ordered In₂STe₁.₅Se₀.₅ (P1, triclinic) by r²SCAN → static relative permittivity 12
MgN₄SnY₂ (I-42m, tetragonal) by HSE → ΔEf -0.9 eV per atom
δ′-niobium nitride by HISS → frequency of the lowest Γ-point optical mode (negative values denote imaginary frequencies) 185.9 cm^-1
Al₂As₂InP (I-4m2, tetragonal) by GFN1-xTB (tight binding) (remark: without LO-TO splitting) → maximum zone-center phonon frequency (no LO-TO splitting) 396 cm^-1
Sn3Si5 (P-43m) by vdW-DF-cx → frequency of the lowest Γ-point optical mode (negative values denote imaginary frequencies) 61.28 cm^-1
O₂Rb₂Zn (Ibam, orthorhombic) by r2SCAN+D3(BJ) → static relative permittivity 11
ordered In₀.₅Al₀.₅S (Cc, monoclinic) by GGA-PBEsol → hole eff. mass (directional harmonic avg.) 0.495 m_0, G_VRH 20.49 GPa, Hill Young's modulus EH 51.51 GPa, polycrystalline Poisson's ratio ν (Hill average) 0.257, longitudinal acoustic velocity (polycrystalline average) 4.107 km s⁻¹
ordered In₀.₇₅Al₀.₂₅P₀.₇₅As₀.₂₅ (Amm2, orthorhombic) by HSE → calculated band-gap energy 1.6 eV
AsGa₇N₃Sb₃ (P1, triclinic) by GGA-PBEsol → average DOS within approximately ±0.4 eV of the Fermi level 0.133 states/eV per atom, excess enthalpy over a mechanical mixture of R3 Ga₇N₃As₄ and R3 Ga₇N₃Sb₄ 11.75 meV atom⁻¹
GePdTa (P-6m2, hexagonal) by PET-OMat-S (machine-learned potential) → G_VRH 62.09 GPa, Hill Young's modulus EH 167.2 GPa, single-crystal elastic constant C11 276.3 GPa, single-crystal elastic constant C12 182.0 GPa, single-crystal elastic constant C13 115.7 GPa, single-crystal elastic constant C33 263.1 GPa
NbPt₃Ru₆Ta₂ (C2/m, monoclinic) by DFT-LDA → calculated band-gap energy 0.0 eV
B₂CaO₆Ti (R-3c, rhombohedral), at the lattice parameters of CaB₂HfO₆ by PBEsol+DMFT → maximum dynamically screened moment of a d shell in the paramagnetic state 0.000 μ_B, max. instantaneous d moment 1.145 μ_B
Cu₃Mo₃Rh₂ (P-4m2, tetragonal) by PET-OMat-S (machine-learned potential) → frequency of the lowest Γ-point optical mode (negative values denote imaginary frequencies) 98.47 cm^-1
Hf2SnPtS8 (C2/m) by HSE (remark: doubtful) → hole eff. mass (directional harmonic avg.) 0.682 m_0
CdSn3S4 (P4/mmm) by r²SCAN (remark: without LO-TO splitting) → maximum zone-center phonon frequency (no LO-TO splitting) 241 cm^-1
CeNaS₂ (R-3m, rhombohedral) by PBEsol+SOC → maximum local spin moment 0.863 μ_B, maximum on-site orbital magnetic moment (absolute value) 0.668 μ_B